First-principles data

Within r2SCAN meta-GGA, the neutral Al self-interstitial (Al$_{i}$) in Sr$_2$In$_2$Al (C2/m) (30-atom cell) is found to have a maximum host-atom displacement of 0.618 Å.

A neutral H interstitial defect (H$_{i}$) in zinc-blende indium(III) arsenide (F-43m) (32-atom cell, As-rich) was studied in MACE-MPA-0 (machine-learned potential), where its energy of formation equals 1.24 eV.

Al substituting for Ge in stannite Cu2CdGeSe4 (I-42m) (1 in 4) was studied in r2SCAN+rVV10 (remark: doubtful: it includes the strain energy of another functional's geometry), where its substitution energy equals -1.57 eV.

Hg$_2$Zn$_3$S$_3$Te$_2$ (Cm) was studied in r2SCAN meta-GGA, where its V/N equals 25.3 Å³ per atom.

the Y$_3$ZnGa$_2$(110) surface (P4/mmm) (5.0 Å film) was studied in HSE06 hybrid DFT (remark: doubtful), where its density of states N(E) averaged over approximately E$_F$ ± 0.2 eV equals 0.734 states/eV per atom.

A Fe-on-Ge substitution (Fe$_{Ge}$) in Hf$_2$Ge (I4/mcm) (1 in 8) was studied in r2SCAN meta-GGA, where its substitution energy equals 3.01 eV.

V$_4$Ga$_3$Si$_5$ (P1) was studied in mBEEF, where its density of states N(E) averaged over approximately E$_F$ ± 0.4 eV equals 0.463 states/eV per atom.

the A-type yttrium(III) oxide(10-11) surface (P-3m1) (22.1 Å film) was studied in HISS, where its EA equals 0.99 eV. In experiments on Y2O3 (Ia-3), the electron affinity is 1.84 eV.